Calculated properties

With PBEsol+D3, we obtain for a neutral vacant Zn site in tetragonal zinc telluride (ZnTe) [I-4m2] ((001) biaxial strain ε = +1.6%, 32-atom cell, Te-rich limit) (remark: doubtful: it includes the strain energy of another functional's geometry) a formation energy of 1.54 eV. With DFT-LDA, we obtain for the (010) surface plane of monoclinic sodium hydroxide (10.1 Å thick layer) an EA of 1.75 eV.